Ta2CSb2 in R-3m, sheet, 3 layers; optB88-vdW; density of states within about 0.2 eV of the Fermi level: 0.425 states/eV per atom
(100)-oriented ordered Ga0.4Al0.6As0.6Sb0.4 surface in Imm2, film thickness 6.2 Å; MS-B86bl; electron affinity: 4.8 eV
TiTaW2Co12 in Amm2, Hf_W (site 1 of 2), 1 out of 4; DFT-HSE06; density of states within about 0.4 eV of the Fermi level: 0.371 states/eV per atom
Hf6FeGe2 in P31m, neutral V_Hf (14-fold site), vs. pure elements, 27 atoms/cell; DFT (LDA) (remark: doubtful: it includes the strain energy of another functional's geometry); formation energy: 3.3 eV
Sn3S2Se4, free-standing 2D crystal; WC; ionization energy: 6.1 eV
Y2MnNi3Ga4 in P-4m2; r2SCAN+rVV10; density of states within about 0.4 eV of the Fermi level: 0.627 states/eV per atom; spin polarisation near the Fermi level: -1.63 %; largest spin moment on one atom: 3.761 μB
ordered Ba0.5Ca0.5SnO3 in Pmn2_1, N_O (site 1 of 4), 1 out of 24; DFT-HSE06 (remark: doubtful); computed widest gap near the Fermi level: 2.529 eV
Mn2NbGe in Ama2; DFT-r2SCAN (remark: doubtful: a missing or small moment may come from starting with too little spin, or none); density of states within about 0.4 eV of the Fermi level: 0.825 states/eV per atom; shear modulus (Hill average): 98.39 GPa; Young's modulus (Hill average): 257.8 GPa; highest zone-centre vibration of the computed cell: 302.1 cm⁻¹; energy of mixing from Mn3Ge and Nb3Ge in the Pm-3n structure: 228.5 meV/atom
Nb2Mo3Si10 in Fmmm; optB88-vdW (remark: doubtful: it includes the strain energy of another functional's geometry); formation energy: -0.3 eV per atom
Ca4MgTe5 in Immm; DFT-r2SCAN; formation energy: -1.7 eV per atom
Pd5Si in Cmcm, Sb_Si, 1 out of 6; DFT-PBEsol; substitution energy: 1.4 eV
ZrRhSb in F-43m, Pb substituting for Sb, 25% Pb; DFT-PBEsol (remark: doubtful); net spin moment of the cell: 0.287 μB; largest spin moment on one atom: 0.041 μB